{"formula": "amorphous As17Sb13Se44Te26", "xc": "r2SCAN+rVV10", "remark": "a learned potential made the glass", "static permittivity εs": 28.3}
{"formula": "amorphous As11Ge11Se62Te16", "xc": "r2SCAN+rVV10", "remark": "a learned potential made the glass", "static permittivity εs": 13.4}
{"formula": "glassy Al₂₅.₁Hf₈Mg₄.₄Si₂.₄O₅₅.₄N₄.₈", "xc": "DFT-r2SCAN", "remark": "a learned potential made the glass", "ε(0)": 11.439}
{"formula": "amorphous Al77Hf23 oxynitride with 6% N", "xc": "DFT-r2SCAN", "remark": "a learned potential made the glass", "ε(0)": 11.118}
{"formula": "amorphous Ta74Hf20Ti6 oxide", "xc": "DFT-r2SCAN", "remark": "a learned potential made the glass", "ε(0)": 17.582}
{"formula": "glassy Si₃₂.₁Al₉O₂₁.₂N₃₇.₇", "xc": "DFT-r2SCAN", "remark": "a learned potential made the glass", "ε(0)": 7.813}
{"formula": "amorphous Zr59Al24Hf17 oxynitride with 15% N", "xc": "DFT-r2SCAN", "remark": "a learned potential made the glass", "ε(0)": 20.452}
{"formula": "amorphous Si57Zr22Mg21 oxynitride with 5% N", "xc": "DFT-r2SCAN", "remark": "a learned potential made the glass", "ε(0)": 8.724}
{"formula": "glassy Hf₁₉.₂Ta₉.₁Al₄.₂O₆₇.₅", "xc": "DFT-r2SCAN", "remark": "a learned potential made the glass", "ε(0)": 16.594}
{"formula": "glassy Si₃₈.₇La₂.₉O₁₁.₇N₄₆.₇", "xc": "DFT-r2SCAN", "remark": "a learned potential made the glass", "ε(0)": 8.944}
{"formula": "glassy Sn₂₈.₃Zn₇.₅O₆₄.₂", "xc": "DFT-r2SCAN", "remark": "a learned potential made the glass", "ε(0)": 13.714}
{"formula": "glassy Si:H (73 at.% Si and 27 at.% H, ρ = 1.914 g/cm³)", "xc": "DFT-r2SCAN", "remark": "a learned potential made the glass", "ε(0)": 9.887}
{"formula": "amorphous Si65Na22Ba13 oxide", "xc": "DFT-r2SCAN", "remark": "a learned potential made the glass", "ε(0)": 6.049}
{"formula": "glassy germanium-selenium-sulfur (49 at.% Ge, 14 at.% Se and 37 at.% S)", "xc": "DFT-r2SCAN", "remark": "a learned potential made the glass", "ε(0)": 17.758}
{"formula": "glassy Al₁₈.₆Si₇.₄Hf₆.₇La₄.₅O₆₂.₈", "xc": "DFT-r2SCAN", "remark": "a learned potential made the glass", "ε(0)": 11.812}
{"formula": "glassy Ga₃₃Si₅.₈O₆₁.₂", "xc": "DFT-r2SCAN", "remark": "a learned potential made the glass", "ε(0)": 10.721}
{"formula": "glassy Si₂₃.₉Ca₁₀.₄B₃O₆₂.₇", "xc": "DFT-r2SCAN", "remark": "a learned potential made the glass", "ε(0)": 6.169}
{"formula": "glassy Hf₂₀.₃Si₁₃O₆₆.₇", "xc": "DFT-r2SCAN", "remark": "a learned potential made the glass", "ε(0)": 12.276}
{"formula": "glassy Ti₂₀.₇Hf₁₂.₇O₆₆.₇", "xc": "DFT-r2SCAN", "remark": "a learned potential made the glass", "ε(0)": 23.337}
{"formula": "amorphous Ge29Sb27Te24Se20", "xc": "DFT-r2SCAN", "remark": "a learned potential made the glass", "ε(0)": 31.384}
{"formula": "glassy Hf₂₂.₃Si₅.₃Ti₃Zr₂.₇O₆₆.₇", "xc": "DFT-r2SCAN", "remark": "a learned potential made the glass", "ε(0)": 17.214}
{"formula": "amorphous In56Hf18Al15Sn11 oxide", "xc": "DFT-r2SCAN", "remark": "a learned potential made the glass", "ε(0)": 15.684}
{"formula": "glassy Si₂₄Ge₉.₃O₆₆.₇", "xc": "DFT-r2SCAN", "remark": "a learned potential made the glass", "ε(0)": 4.376}
{"formula": "glassy Ti₁₅.₄Nb₁₁.₆Si₄.₄O₆₈.₆", "xc": "DFT-r2SCAN", "remark": "a learned potential made the glass", "ε(0)": 20.203}